interfacial B at coincident Ru(0001)/w-AlN(000-1) (N-terminated) (most favourable interstitial site, a single solute atom per 0.76 nm², 4:3 in-plane cell ratio, misoriented by 30°, AlN strained 0.5%/0.5%) was studied in DFT (r2SCAN) (remark: not checked against measurements; an idealized interface, with no sites tried inside the AlN), where its impurity segregation energy, bulk Ru interstitial site as zero (negative = exothermic segregation) equals -0.84 eV.